First-principles data

Calculations on adsorbed atomic N on the (0001) surface of Ru in P63/mmc (unreconstructed, with the B step (close-packed, with a triangular microfacet), on the vicinal (01-19) surface with terraces 10.5 Å wide on average, between A and B steps in turn, one N per 8.1 Å of step, with N at the step, bonded to 2 Ru of the step's edge) with r2SCAN+rVV10 on rescaled PBEsol geometries (remark: not checked against measurements) yield a ΔE vs. lowest-energy terrace site of 0.43 eV.

Calculations on the O adatom on the (111) surface of copper in Fm-3m, No. 225 (O in a mid-terrace hcp site on unreconstructed vicinal (332), coordinated to 3 terrace Cu, close-packed B-type steps (triangular microfacet), terrace width 11.7 Å, one O per 7.6 Å of step) with PBEsol (remark: not checked against measurements) yield a ΔE vs. lowest-energy terrace site of 0.09 eV.